{"compound": "cubic ScIrCoIn", "space_group": "#216", "method": "r2SCAN meta-GGA", "lowest zone-centre optic mode frequency (negative when imaginary) [cm⁻¹]": 162.0}
{"compound": "PtGe", "space_group": "P213", "method": "DFT (PBEsol)", "lowest zone-centre optic mode frequency (negative when imaginary) [cm⁻¹]": 39.57}